the gas-phase dissociative electron attachment e⁻ + InCl3(NCMe) → InCl2(NCMe)⁻ (as loosely held pieces) + Cl, NCMe: acetonitrile by ωB97M-V//ωB97X-D3(BJ) (remark: not checked against measurements) => thermochemical threshold energy at 0 K 0.78 eV
O vacancy near the interface of orthorhombic Hf0.5Zr0.5O2(100) on amorphous SiO2, 0.6 Å into the amorphous SiO2 from interface 1, total charge 0, reaction: among the atoms of the O vacancy + H2, a step that breaks Zr-H, Hf-H and Si-H and forms Zr-H, Hf-H and Si-H by DFT-HSE06 (remark: one path at one site in one model; a more direct path may be much lower; not checked against measurements) => forward barrier 1.70 eV, reverse barrier 1.70 eV
freestanding (100)-oriented brookite (Pbca) TiO2 film 6 cation layers thick, orientation given for a 9.2 × 5.4 × 5.1 Å bulk cell, 1 × 2 nitrogen atoms replacing 1 × 3 oxygen atoms per 28 Å² cell on each face by r²SCAN+rVV10 (remark: not checked against measurements) => mean cation Bader charge in cation layer 1 (counted from the surface, mean of both faces) 2.10 e, mean cation Bader charge in cation layer 2 (counted from the surface, mean of both faces) 2.27 e, mean cation Bader charge in cation layer 3 (counted from the surface, mean of both faces) 2.34 e
gaseous B2Br4, name: diboron tetrabromide by r²SCAN-D4//ωB97X-D3(BJ) (remark: not checked against measurements) => vertical electron affinity 0.84 eV, adiabatic electron affinity 2.21 eV, anion vertical detachment energy 2.59 eV
Al3Ta(110) slab with one Sn atom substituted at the Ta site 1.3 Å below its Al-terminated surface, Sn shifts off the site during geometry optimization by r²SCAN+rVV10 on rescaled rev-vdW-DF2 geometries (remark: the same calculation in rev-vdW-DF2 missed its lab check on pure metals) => substitution energy (Sn taken from solid α-Sn, Ta returned to solid Ta) 2.00 eV, segregation energy (from the like site 4.0 Å deep, negative if this site is favored) -1.22 eV
Al on Ga's site with added F near the interface of amorphous SiO2 on amorphous InGaZnO4 (model 2), 6.4 Å into the amorphous InGaZnO4 from interface 1 by HISS (remark: one site in one model; includes a wider rearrangement of the stack; its depth differs with its charge; not checked against measurements) => binding energy (positive if bound) relative to a free F atom (Fermi level at mid-gap of amorphous InGaZnO4) 2.41 eV
H-terminated Si(100)-(2×1), one H per dimer atom, etch step (*Si)2(*SiH)GeH + H2O2(g) → (*Si)2GeH(OH) + *SiH(OH) (H2O2 breaking the Ge-Si dimer bond; Ge in place of the reacting Si atom), surface area of 1.18 nm² per cell by HSE06-D3(BJ)//r²SCAN+rVV10 (remark: not checked against measurements) => adsorption energy before reaction (negative if bound) -0.21 eV, reaction energy (from the separated reactants to the product) -4.45 eV
reaction Rh(acac)(CO)2* → Rh(CH3C(O)CHC(CH2)O)(CO)2* + H* on Rh(111) precovered with 5.7 NH per nm², 1.57 nm² cell, acac: acetylacetonate by rev-vdW-DF2 (remark: the barrier may be too high, as the path starts above the reactants' lowest state) => C-H distance in the transition state (breaking bond) 1.41 Å, magnitude of the transition state's imaginary frequency (rigid slab) 714 cm-1, net Bader charge on the adsorbate in the transition state -0.65 e, zero-point correction to the forward barrier -0.17 eV